Simulation summary

crystal & space group & method & remark & enthalpy of formation [eV per atom] \\
\hline
monoclinic PtAu$_3$In$_2$ & C2/m & LDA & doubtful: it includes the strain energy of another functional's geometry & -0.15 \\
rhombohedral RhCo$_2$NiAl$_4$ & R$\bar{3}$m & LDA & doubtful: it includes the strain energy of another functional's geometry & -0.74 \\
monoclinic Sr$_3$Au$_2$Ge$_2$ & C2/m & r2SCAN & - & -0.74 \\
orthorhombic Ta$_2$MoN$_3$ & Pmc2$_1$ & HSE06 & doubtful: it includes the strain energy of another functional's geometry & -0.85 \\
Hf3ZrRh2 & P4/mmm & PBEsol & - & -0.58 \\
trigonal Sc$_3$AgIn$_2$ & P$\bar{3}$m1 & LDA & doubtful: it includes the strain energy of another functional's geometry & -0.45 \\
cubic Sc$_2$Ir & Fd$\bar{3}$m & TPSS & doubtful: it includes the strain energy of another functional's geometry & -0.73 \\
monoclinic Li$_2$CdSiTe$_2$Se$_2$ & C2 & HSE06 & - & -0.79 \\
triclinic KRbSe$_2$O$_8$F$_2$ & P1 & PBEsol & - & -0.91 \\
Ag4AlGa & Pmc21 & revTPSS & doubtful: it includes the strain energy of another functional's geometry & -0.07 \\
orthorhombic Co$_2$Pd$_3$Si$_{10}$ & Immm & r2SCAN & - & -0.27 \\
hexagonal TbPtP & P$\bar{6}$m2 & vdW-DF2 & doubtful: it includes the strain energy of another functional's geometry & -1.09 \\